{"formula": "tetragonal ordered Sc₀.₅Al₀.₅N", "sg": "P-4m2, tetragonal", "case": "-2.4% biaxial (001) strain at constant perpendicular cell length", "xc": "PBE", "lowest Γ-point phonon frequency excluding acoustic modes (imaginary reported as negative) [cm^-1]": 260.5}
{"formula": "tetragonal beryllium molybdate", "sg": "I-4, tetragonal", "xc": "SevenNet-0 (machine-learned potential)", "lowest Γ-point phonon frequency excluding acoustic modes (imaginary reported as negative) [cm^-1]": 18.62}